Calculated properties

compound, symmetry, case, functional, remark, result
monoclinic ZrVS4, Pc, "(010) slab, 6.0 Å film", HSE03, doubtful: it includes the strain energy of another functional's geometry, γ_surf 0.24 J/m^2
TlMo2O2Cl7, P-1, -, WC, -, maximum local spin moment 0.808 μB